1. Y2LuScO6 (space group P2_1/c, #14), (001) facet, 8.6 Å film: DFT (r2SCAN) calculated minimum direct energy gap 3.432 eV
2. CdGeAsP (space group P1, #1): BEEF-vdW DOS within ~0.4 eV of E_F 0.272 states/eV per atom
3. SrBe2PAs (space group I4mm), (100) surface, 5.6 Å film: DFT-PBEsol (remark: doubtful: the cells may differ in a second way, such as a distortion that only some of them made, so their differences needn't come from the stated change) calculated band gap E_g 0.0 eV
4. Au2Ag (space group Pnma, #62), (100) facet, 5.8 Å film: DFT (LDA) (remark: doubtful: it includes the strain energy of another functional's geometry) specific surface energy 1.4 J/m^2
5. shcherbinaite (vanadium(V) oxide), Pb_V defect, 1 in 8: DFT (r2SCAN) energy of substitution 8.0 eV
6. CuZnTe2 (space group P3m1, #156), (11-20) facet, 8.3 Å film: r²SCAN+rVV10 (remark: doubtful: it includes the strain energy of another functional's geometry) specific surface energy 0.5 J/m^2
7. CoCl3 (space group R-3), sheet, 3 layers: r²SCAN+rVV10 calculated minimum direct energy gap 1.713 eV
8. BaNbP2O8 (space group C2/m, #12), neutral O_i defect, 36-atom cell: rMS-RPBEl DOS within ~0.4 eV of E_F 0.168 states/eV per atom
9. AlGaSSe2 (space group Cc, #9): PET-MAD-S 1.6 (machine-learned potential) formation enthalpy -0.9 eV atom⁻¹
10. LaCu2Ga3 (space group P6/mmm, #191), neutral V_Cu defect, 36-atom cell, from the pure elements: DFT-PBEsol formation energy 0.4 eV
11. kesterite-type CZTSe, As_Sn defect, 1 in 5: MS1 (remark: doubtful: the moment doesn't fit the electron count, so bands are partly filled on this k-mesh) total magnetization of the cell 0.853 μ_B, maximum local spin moment 0.088 μ_B
12. In5Ga2AlN8 (space group P3m1), Zn substituting for In (site 1 of 5), 1 in 20: hybrid DFT (HSE06) (remark: doubtful: the k-mesh, or the interpolation on it, may be too coarse) calculated largest E_g near the Fermi energy 1.241 eV